DFT results

| formula | space group | case | method | remark | calculated band gap [eV] | observed |
|---|---|---|---|---|---|---|
| Bi2S3 (bismuth sulfide) | Pccn, #56 | - | mBEEF | - | 1.97 | Bi2S3 (orthorhombic, Pnma): band gap = 1.3 eV |
| K2SrZn2Se3S | P1, #1 | P1 ordering, 44% unlike pairs | TASK | - | 3.49 | - |
| Zr3Co2Cu3 intermetallic | P-62m, #189 | - | BLYP | - | 0.00 | - |
| InGaAsSb | Pmmn, #59 | - | WC | - | 0.00 | - |
| vacancy-ordered double perovskite Rb2SeBr6 | - | +1.2% uniaxial strain parallel to [111] | DD-r2SCANH | - | 3.41 | - |
| MgCdS2 (magnesium cadmium sulfide) | P-4m2, #115 | - | HSE06 hybrid DFT | - | 3.14 | - |
| HgHF | P4/nmm | - | HSE06 hybrid DFT | - | 0.00 | - |
| PtAg2Au2 intermetallic | Cm, #8 | - | HSE06 hybrid DFT | - | 0.00 | - |
| Sc2InGa2N5 (scandium indium gallium nitride) | P-1, #2 | - | SOGGA11-X | - | 4.67 | - |
| Ge4Zn2O4Br3Cl | P1, #1 | under 2 GPa | HSE06 hybrid DFT | - | 3.11 | - |
| Fe4Co3PdB4 (iron cobalt palladium boride) | Amm2, #38 | +5.4% shear deformation between [100] and [010] | BEEF-vdW | - | 0.00 | - |
| Hf4GaS8 (hafnium gallium sulfide) | F-43m, #216 | constrained to the Ti4GaS8 lattice | r2SCAN meta-GGA | - | 0.00 | - |
| TiZr3SSe7 | P3m1, #156 | +2.4% biaxial strain parallel to (0001) | rVV10 | doubtful: the gap is so narrow that the bands may be crossed or inverted | 0.04 | - |
| Pb2BiTaO6 (lead bismuth tantalum oxide) | Pmm2, #25 | - | GW (G0W0@r2SCAN) | - | 1.71 | - |
| Li7Ni3 intermetallic | C2/m, #12 | constrained to the Pd7Ni3 lattice | N12 | - | 0.00 | - |
| LaYMn2Al6 intermetallic | Fm-3m, #225 | - | HSE06 hybrid DFT | - | 0.00 | - |
| LaSnSbO6 | P312, #149 | - | HSE06 hybrid DFT | - | 5.07 | - |
| MnIrCoSn | F-43m | -2% uniaxial strain along [110] | DFT (PBEsol) | - | 0.00 | - |
| ZrNbI6 (zirconium niobium iodide) | P-31m, #162 | constrained to the ZrVI6 lattice | rev-vdW-DF2 | doubtful: a missing or small moment may come from starting with too little spin, or none | 0.00 | - |
| Li2PbGeS3Se | Cc | - | N12-SX | - | 2.99 | - |
| SiCl2F3I | Cmce, #64 | - | DFT-LDA | - | 2.13 | - |
| Li2HfZr3N6 (lithium hafnium zirconium nitride) | Cm, #8 | - | DFT (PBEsol) | - | 1.74 | - |
| Hf6ZrTiN2 | P4/mmm | P4/mmm order with 33% unlike pairs | HSE03 | - | 0.00 | - |
| BiPSe3 | P2_1/m, #11 | constrained to the BiAsSe3 lattice | PBE0 | - | 1.36 | - |